Computed values

- Zn8S3Se4Te in #6, Sb(S) (site 1 of 3), 1 out of 6: DFT-LDA (remark: doubtful) net spin magnetization integrated over the cell 0.369 μ_B, largest on-site spin moment 0.075 μ_B
- CaV2O5 in P21/m, Co substituting for Ca, 1 in 4: r2SCAN meta-GGA net spin magnetization integrated over the cell 3 μ_B, largest on-site spin moment 2.497 μ_B
- ZrTiI4, Nb(Zr) in a sheet, 1 out of 6: HISS net spin magnetization integrated over the cell 1 μ_B, largest on-site spin moment 1.582 μ_B
- Ruddlesden–Popper Sr3Ti2O7, Bi(Sr) (12-fold site), 1 out of 6: mTASK (remark: doubtful: the moment doesn't fit the electron count, so bands are partly filled on this k-mesh) net spin magnetization integrated over the cell 0.750 μ_B, largest on-site spin moment 0.194 μ_B